Calculated properties

Within LC-ωPBE, BaAlGaSe4 (Ama2, No. 40) (remark: doubtful: it includes the strain energy of another functional's geometry) is found to have an energy of mixing from BaGa2Se4 and BaAl2Se4 in the Cccm structure of 0.787 meV/atom.

Within DFT-HSE06, ordered BaAl0.5Ga1.5Se4 (Pm, No. 6) (remark: doubtful: it includes the strain energy of another functional's geometry) is found to have an energy of mixing from BaGa2Se4 and BaAl2Se4 in the Cccm structure of 0.639 meV/atom.